Compound  Case  Method  Remark  Binding energy (positive if bound) relative to 2 separate atoms of interstitial F 6.3 Å into the amorphous InGaZnO4 (Fermi level at the CBM of amorphous InGaZnO4) [eV]
near-interfacial V_O defect containing 2 added F atoms, a-Al2O3 on a-InGaZnO4  a-InGaZnO4 side of interface 1, d = 6.4 Å  HSE06  one site in one model; the defect moves or rebonds away from this site; a lower structure may be missing; includes a wider rearrangement of the stack; not checked against measurements  0.91